Simulation summary

YPtAsO6 (P312, trigonal) | r2SCAN | modulus of elasticity in shear: 80 GPa | Young's modulus of elasticity: 209 GPa
NaCaSnBrCl4 (P2_1/c, monoclinic) | r2SCAN+rVV10 | modulus of elasticity in shear: 13 GPa | Young's modulus of elasticity: 33 GPa
Mn3Bi (Cmcm, orthorhombic) | r2SCAN | modulus of elasticity in shear: 31 GPa | Young's modulus of elasticity: 80 GPa
Cd4Sb3As (P2_1, monoclinic) | r2SCAN+rVV10 | modulus of elasticity in shear: 23 GPa | Young's modulus of elasticity: 59 GPa